Calculated properties

## a shorted capacitor of wurtzite Al0.67Sc0.33N (0001) between Co(0001) electrodes, 8 cation planes thick, ordered alloy with zigzag chains of the rarer cation, hcp Co strained to fit the film, abrupt single-domain model, at the interface that the polarization points toward
r2SCAN+rVV10 results
remark: not checked against measurements; an electrode reconstructed
number of contacts per unit area between film Al and electrode Co atoms: 12.1 per nm²
shortest Al(film)–Co(electrode) distance: 2.57 angstrom
mean contact distance d(Al_film–Co_electrode): 2.70 angstrom
number of contacts per unit area between film Sc and electrode Co atoms: 14.5 per nm²
shortest Sc(film)–Co(electrode) distance: 2.60 angstrom
mean contact distance d(Sc_film–Co_electrode): 3.09 angstrom